Calculated properties

| compound | symmetry | case | theory | remark | result |
|---|---|---|---|---|---|
| CaTa2O6 | C2/m | (010) surface, 7.6 Å film | PBEsol | - | electron affinity 2.80 eV |
| B3Sb2As | P3m1 | - | HSE06 | - | theoretical widest gap near the Fermi level 1.282 eV; theoretical gap between filled and empty levels 1.282 eV |
| Pd$_6$CuGa | P4/mmm | neutral Pd antisite on the Ga site (Pd$_{Ga}$), 32-atom simulation cell | PBEsol | - | density of states within about 0.4 eV of the Fermi level 0.937 states/eV per atom |
| ScInGaN3 | Cc | Ti substituting for Sc, 1 in 6 | PBEsol | - | substitution energy 1.16 eV |
| SbTeSe | C2/m | substitutional C impurity at the Sb site (C$_{Sb}$), 1 in every 12 substituted | r²SCAN | - | substitution energy 3.74 eV |
| La$_8$P$_4$Se$_2$S | C2/m | - | r2SCAN+D4 | - | volume 29.0 Å³ per atom |
| Ca$_2$SnO$_4$ | Pbam | substitutional Ga impurity at the Sn site (Ga$_{Sn}$), 1 in every 8 substituted | HSE06 | doubtful: it includes the strain energy of another functional's geometry | substitution energy 2.74 eV |
| MgLaZnIn | F$\bar{4}$3m | substitutional Hg impurity at the Zn site (Hg$_{Zn}$), 1 in every 8 substituted | r²SCAN | - | substitution energy -0.45 eV |
| CsKPdH$_4$ | I$\bar{4}$m2 | substitutional Sr impurity at the Cs site (Sr$_{Cs}$), 1 in every 4 substituted | HSE06 | - | theoretical widest gap near the Fermi level 3.435 eV; theoretical gap between filled and empty levels 0.000 eV |
| (0 0 1) Ba$_3$Si$_2$As$_4$ surface | C2/c | 9.7 Å thick | r²SCAN | - | surface energy 0.38 J/m² |
| (10$\bar{1}$0) Rh$_2$Ni surface | P$\bar{3}$m1 | 9.1 Å thick | r²SCAN | doubtful: it includes the strain energy of another functional's geometry | surface energy 2.38 J/m² |
| Zr$_2$ZnN | P6$_3$/mmc | - | r2SCAN+SOC | - | density of states within about 0.4 eV of the Fermi level 0.455 states/eV per atom |